DFT results

We ran r²SCAN on PdRb2C2 [P-3m1] and found that its mean electron mass is 0.45 electron masses.